Simulation summary

Cd1 Mg3 O4 (#139), Cu_Mg center | r2SCAN, against HSE06's band edges | acceptor energy level EA measured from the top of the valence band 1.96 eV | Cu defect level depth (deepest level) 0.84 eV